* gaseous Mn(MeCp), name: (methylcyclopentadienyl)manganese: binary-encounter-Bethe (BEB) theory on Hartree-Fock orbitals with an ωB97M-V threshold (remark: not checked against measurements; Hartree-Fock's electronic state may differ from DFT's) electron-impact total ionization cross section (TICS) at 8 eV 0.390 Å², electron-impact total ionization cross section (TICS) at 10 eV 1.54 Å², electron-impact total ionization cross section (TICS) at 12 eV 2.73 Å², electron-impact total ionization cross section (TICS) at 15 eV 4.35 Å², electron-impact total ionization cross section (TICS) at 20 eV 7.67 Å², electron-impact total ionization cross section (TICS) at 30 eV 12.5 Å²
* Sc-substituted m-phase Hf0.5Zr0.5O2 (P21/c) with a Sc cation fraction of 6.25% and a compensating O-vacancy fraction of 1.56%, clamped to the polar phase's (001) plane at -1% biaxial strain, in its own lowest orientation, one quasi-random Hf15Zr15Sc2O63 cell: HSE06 on r2SCAN+rVV10 geometries (remark: not checked against measurements) top of the occupied states relative to that of the polar orthorhombic Pca2_1 film, anion-aligned -0.11 eV, CBO with respect to the polar Pca21 film, aligned at the anions 0.00 eV
* Al self-diffusion along the coherent interface of Al(111) with Ti-terminated TiN(111), matched at 1:1 surface cells, rotated by 0°, TiN strained by -5.6% and -5.6%: r2SCAN (remark: this method missed its lab check; an idealized interface; may depend on the cell's width) formation energy of the Al self-interstitial atom (SIA) 3.46 eV
* HCOO/Ru(0001): rev-vdW-DF2 (remark: this method missed its lab check) ΔEf (vs. H2O(g), CH4(g), H2(g)) 0.67 eV
* W (Im-3m), in biaxial tension in (100), equal strains in the plane, free along its normal: r2SCAN mean in-plane Cauchy stress at a biaxial strain of 0.8% 4.90 GPa, mean in-plane Cauchy stress at a biaxial strain of 2% 11.6 GPa, mean in-plane Cauchy stress at a biaxial strain of 4% 21.3 GPa, mean in-plane Cauchy stress at a biaxial strain of 6% 29.2 GPa, mean in-plane Cauchy stress at a biaxial strain of 8% 34.5 GPa, mean in-plane Cauchy stress at a biaxial strain of 9% 35.8 GPa
* zinc-blende GaAs (F-43m), interstitial Cl, in the lowest form on its migration path: r2SCAN (remark: a rival form or path lies close; this method missed its lab check) relaxation volume of the defect with charge +1, electron chemical potential at the VBM 27.2 Å3, relaxation volume of the defect with charge +1, electron chemical potential at the CBM 45.0 Å3
* N2O adsorbed at the fluorinated (-111) face of monoclinic ZrO2, 18.0 F per square nanometre, coverage 0.75 per nm², intact: ωB97M-V//r2SCAN+rVV10 (remark: not checked against measurements; the surface is metastable, as it has a lower form) Ead (negative values indicate attraction to the surface) -0.44 eV
* HN(CH3)2 on the Al/Rh-terminated (110) surface of RhAl: r2SCAN+rVV10//rev-vdW-DF2 (remark: the same calculation in rev-vdW-DF2 missed its lab check on binding energies) harmonic ΔG_ads at 200 °C, 10 Pa 0.08 eV, harmonic ΔG_ads at 300 °C, 10 Pa 0.33 eV, harmonic ΔG_ads at 400 °C, 10 Pa 0.58 eV
* non-crystalline In–Ga–Zn oxide with [In]:[Ga]:[Zn] = 1:1:4, O atom (bonded to 2 In and 2 Zn; 3.98 Å from the defect) at interstitial H (charge -1; as H on metal; nearest metals Ga at 1.6 Å, Zn at 2.6 Å, Zn at 2.9 Å, Zn at 3.0 Å and Zn at 3.0 Å): LAK on r2SCAN geometries (remark: such values missed their lab check; a learned potential made the glass; usually not the lowest form at this charge) ¹⁷O C_Q -3.50 MHz
* *CHC(CF3)O → *CHC(CF2)O + *F over Cu(111): optB88-vdW//rev-vdW-DF2 (remark: the same calculation in rev-vdW-DF2 missed its lab check) forward barrier Ea,fwd, referenced to the adsorbed reactant 0.93 eV
* gaseous IrI(CO)⁻, doublet, anion of: carbonyliodoiridium: ωB97X-D3(BJ) q_Hirshfeld(Ir) -0.25 e, q_Hirshfeld(I) -0.46 e, Hirshfeld (stockholder) charge of bound CO -0.29 e, net Hirshfeld spin population at the Ir site 1.04, net Hirshfeld spin population at the I site 0.01, sum of Hirshfeld spin populations on C and O of the carbonyl ligand -0.05
* SiOCH model surface of methylated a-SiO2 (2.8 Si-CH3/nm², 1.4 OH/nm²), reaction O-H* + Ru(dmpd)2 → O-Ru(dmpd)* + Hdmpd (Ru(dmpd)2 = bis(2,4-dimethylpentadienyl)ruthenium), 1.45 nm² cell, gas at 10 Pa: transition-state theory on HSE06-D3(BJ)//r2SCAN+rVV10 (remark: not checked against measurements; one patch of a glass that a learned potential made; the slab may have a lower form) −kB d ln k_des/d(1/T) of the gaseous product at 250 °C 1.27 eV, log10 k in s⁻¹ for the product desorption step at 250 °C 7.7
* FeSi2 in the amorphous state, melt-quenched, begun with parallel moments: PBEsol (remark: a learned potential made the glass) DOS at the Fermi level 0.32 states/(eV atom), energy above the P4/mmm crystal 0.210 eV/atom
* clean stepped Si(001)-2×1 with rebonded SB steps, reaction SiH2Cl2(g) → SiHCl2* + H* (dissociative adsorption) at two neighbouring rebonded atoms at a step's foot (bare Si and bare Si), 4.73 nm² cell: RPBE//r2SCAN+rVV10 (remark: r2SCAN+rVV10 missed its lab check on barriers; the steps were kept buckled, though a level form with spins is lower in some methods) energy barrier measured from the adsorbed state 0.08 eV, transition state energy with respect to the isolated reactants 0.24 eV, overall activation energy, largest rise from any state to a later one 0.24 eV
* a bilayer of H-WSTe (S-W-Te from the bottom) on MoSe2 with its upper layer shifted 1/6 of the cell's long diagonal from AbA AcA stacking, sites lettered from the bottom, anions in capitals, strained to a common lattice, AbA BaB is at 1/3: r2SCAN+rVV10 (remark: not checked against measurements) stacking energy relative to AbA BaB 45.89 meV per unit cell, interlayer distance between facing atomic planes 3.498 Å, electrostatic potential jump from the vacuum below to the vacuum above 1432.6 mV
* gas-phase ion-pair formation e⁻ + CS → C⁻ + S⁺ + e⁻: PBE0-D3(BJ)//ωB97X-D3(BJ) (remark: not checked against measurements) reaction threshold energy from thermochemistry at 0 K 16.20 eV